Computed values

According to GGA-PBE, a two-dimensional crystal of MnBi₂Te₄ has a valence band maximum below the vacuum level of 4.8 eV.

At the RPBE level, a two-dimensional crystal of InGe₂SbS₅ (remark: doubtful) shows a valence band maximum below the vacuum level of 5.9 eV.

At the LAK level, a two-dimensional crystal of SrBi₂O₄ shows a valence band maximum below the vacuum level of 4.9 eV.

At the r²SCAN level, a two-dimensional crystal of CdCoBr₄ (biaxial strain ε∥ = +1%) shows a valence band maximum below the vacuum level of 6.9 eV.

According to LDA, a two-dimensional crystal of Sb₂S₃ (+2% in-plane uniaxial strain perpendicular to the shortest lattice vector) has a valence band maximum below the vacuum level of 5.6 eV.

At the rSCAN level, a two-dimensional crystal of AgBiPCl (remark: doubtful) shows a valence band maximum below the vacuum level of 4.2 eV.

According to GGA-PBEsol, a two-dimensional crystal of PbSnNF (biaxial strain ε∥ = -2.4%) (remark: doubtful) has a valence band maximum below the vacuum level of 5.2 eV.

According to GGA-PBEsol, a sheet of BiSbI6 (-0.8% biaxial strain in its plane) has a valence band maximum below the vacuum level of 6.2 eV.

According to MS2, a two-dimensional crystal of InGaSSe (remark: doubtful) has a valence band maximum below the vacuum level of 6.3 eV.

At the optB86b-vdW level, a two-dimensional crystal of ZrSSe (biaxial strain ε∥ = +2%) (remark: doubtful) shows a valence band maximum below the vacuum level of 6.1 eV.

At the HSE06@PBE level, a sheet of MoTe4Br (+1% uniaxial strain in its plane, at right angles to a shortest lattice vector) shows a valence band maximum below the vacuum level of 5.2 eV.

According to r²SCAN, a two-dimensional crystal of PtSSe (in the SnSSe lattice) (remark: doubtful) has a valence band maximum below the vacuum level of 6.6 eV.

According to GGA-PBEsol, a two-dimensional crystal of GeSb₂S₄ (remark: doubtful) has a valence band maximum below the vacuum level of 5.9 eV.

At the GGA-PBE level, a sheet of Bi2Te3 shows a valence band maximum below the vacuum level of 5.4 eV.

At the BLYP level, a two-dimensional crystal of PbBr₂ (biaxial strain ε∥ = +1.2%) shows a valence band maximum below the vacuum level of 6.7 eV.

According to HSE06@PBE, a two-dimensional crystal of ZnSiBr₆ has a valence band maximum below the vacuum level of 7.6 eV.

According to HSE06@PBE, a two-dimensional crystal of InGaSe₂ (uniaxial Δa/a0 = +1%, with a the shortest lattice vector) (remark: doubtful) has a valence band maximum below the vacuum level of 6.5 eV.

At the WC level, a sheet of GeBiSbS4 (remark: doubtful) shows a valence band maximum below the vacuum level of 5.2 eV.

At the HSE06 level, a two-dimensional crystal of CrAlBr₆ (in the CrFeBr₆ lattice) shows a valence band maximum below the vacuum level of 7.7 eV.

According to GGA-PBEsol, a sheet of Al5Ga3Te4Se4 (remark: doubtful) has a valence band maximum below the vacuum level of 5.2 eV.

At the HSE06@PBE level, a sheet of Bi2Te2Se (on the lattice of Bi2Te2S) (remark: doubtful) shows a valence band maximum below the vacuum level of 5.6 eV.

According to r2SCAN+D3(BJ), a two-dimensional crystal of BiSbSeTe₂ (remark: doubtful) has a valence band maximum below the vacuum level of 5.4 eV.

At the GGA-PBE level, a two-dimensional crystal of MoS₃ (remark: doubtful: the cells may differ in a second way, such as a distortion that only some of them made, so their differences needn't come from the stated change) shows a valence band maximum below the vacuum level of 6.6 eV.

According to optB86b-vdW, a two-dimensional crystal of Mo₂SSe₃ (remark: doubtful) has a valence band maximum below the vacuum level of 5.8 eV.

According to RPBE, a two-dimensional crystal of NbMo₂ReS₈ (biaxial strain ε∥ = +1%) has a valence band maximum below the vacuum level of 5.5 eV.

According to GGA-PBEsol, a two-dimensional crystal of AlPS₄ has a valence band maximum below the vacuum level of 6.2 eV.

At the GGA-PBE level, a sheet of VS2 (on the lattice of WS2) shows a valence band maximum below the vacuum level of 6.1 eV.

At the AM05 level, a sheet of ZnCl2 (-2% biaxial strain in its plane) shows a valence band maximum below the vacuum level of 7.5 eV.

At the PBEsol+SOC level, a two-dimensional crystal of ScGe₂SbS₅ (remark: doubtful) shows a valence band maximum below the vacuum level of 6.4 eV.

According to HSE06, a two-dimensional crystal of GeS has a valence band maximum below the vacuum level of 5.5 eV.

According to r²SCAN, a sheet of ZrSnS4 has a valence band maximum below the vacuum level of 6.9 eV.

At the HSE06@PBE level, a sheet of La2GeBr2 (+1.6% biaxial strain in its plane) shows a valence band maximum below the vacuum level of 4.8 eV.